Compound & Symmetry & Theory & Result \\
\hline
Sr$_2$FeSbO$_6$ & P2$_1$/c & PBE & largest atomic moment 3.71 μB; magnetisation 0.00 T; lead of parallel spins over the best other order -96 meV per magnetic atom \\
LuBiB$_2$O$_6$ & P2$_1$/c & HSE06 & calculated band gap 3.73 eV \\